compound; space group; method; result
Cr5O12; Pbcn; r²SCAN+U; "elastic stiffness constant C44 57.8 GPa; elastic stiffness constant C55 52.4 GPa; elastic stiffness constant C66 45.4 GPa"
Pd8GeAs2; C2/m; r2SCAN; "elastic stiffness constant C44 36.2 GPa; elastic stiffness constant C55 21.2 GPa; elastic stiffness constant C66 35.2 GPa; elastic stiffness constant C15 -11.8 GPa; elastic stiffness constant C25 8.4 GPa; elastic stiffness constant C35 12.5 GPa"
Ca6Al3Si8N18; P1; r2SCAN; "elastic stiffness constant C44 73.5 GPa; elastic stiffness constant C55 96.9 GPa; elastic stiffness constant C66 131 GPa; elastic stiffness constant C14 -0.2 GPa; elastic stiffness constant C15 -2.2 GPa; elastic stiffness constant C16 3.3 GPa"
SrPd5Si2; Immm; r2SCAN; "elastic stiffness constant C44 33.4 GPa; elastic stiffness constant C55 71.3 GPa; elastic stiffness constant C66 55.9 GPa"
NbMoS4; Pm; r²SCAN+rVV10; "elastic stiffness constant C11 213 GPa; elastic stiffness constant C12 53.0 GPa; elastic stiffness constant C13 9.2 GPa; elastic stiffness constant C22 215 GPa; elastic stiffness constant C23 9.2 GPa; elastic stiffness constant C33 51.9 GPa"
C9H10Br2N2O3; P-1; r²SCAN+rVV10; "elastic stiffness constant C24 6.8 GPa; elastic stiffness constant C25 2.7 GPa; elastic stiffness constant C26 -1.2 GPa; elastic stiffness constant C34 0.5 GPa; elastic stiffness constant C35 2.2 GPa; elastic stiffness constant C36 1.5 GPa"
EuMgH4; Cmc21; r2SCAN; "elastic stiffness constant C44 27.1 GPa; elastic stiffness constant C55 49.5 GPa; elastic stiffness constant C66 36.0 GPa"
PtSbSe; Pmn2_1; r2SCAN; "elastic stiffness constant C11 155 GPa; elastic stiffness constant C12 82.7 GPa; elastic stiffness constant C13 77.5 GPa; elastic stiffness constant C22 146 GPa; elastic stiffness constant C23 87.3 GPa; elastic stiffness constant C33 170 GPa"
Cu6Hg3Sb4S12; R3; r2SCAN; "elastic stiffness constant C11 97.9 GPa; elastic stiffness constant C12 43.6 GPa; elastic stiffness constant C13 36.1 GPa; elastic stiffness constant C33 99.8 GPa; elastic stiffness constant C44 20.9 GPa; elastic stiffness constant C14 -6.0 GPa"
La5CO4; I4/m; r2SCAN; elastic stiffness constant C16 14.7 GPa
CaPdCuSi2; I-4m2; r2SCAN; "elastic stiffness constant C11 180 GPa; elastic stiffness constant C12 51.4 GPa; elastic stiffness constant C13 85.0 GPa; elastic stiffness constant C33 185 GPa; elastic stiffness constant C44 58.8 GPa; elastic stiffness constant C66 38.4 GPa"
Cr5Ge3; I4/mcm; r2SCAN; "elastic stiffness constant C11 174 GPa; elastic stiffness constant C12 46.6 GPa; elastic stiffness constant C13 38.8 GPa; elastic stiffness constant C33 150 GPa; elastic stiffness constant C44 43.7 GPa; elastic stiffness constant C66 58.3 GPa"
Ti2CuZn3; Pmm2; r2SCAN; "elastic stiffness constant C11 196 GPa; elastic stiffness constant C12 61.1 GPa; elastic stiffness constant C13 63.8 GPa; elastic stiffness constant C22 254 GPa; elastic stiffness constant C23 74.1 GPa; elastic stiffness constant C33 252 GPa"
AgCuInF6; C2/c; r2SCAN; elastic stiffness constant C46 -3.7 GPa
SrCaAg2F6; P2_1/c; r2SCAN; elastic stiffness constant C46 1.6 GPa
YSb2; Cmce; r²SCAN+rVV10; "elastic stiffness constant C11 149 GPa; elastic stiffness constant C12 28.6 GPa; elastic stiffness constant C13 36.3 GPa; elastic stiffness constant C22 162 GPa; elastic stiffness constant C23 35.5 GPa; elastic stiffness constant C33 93.1 GPa"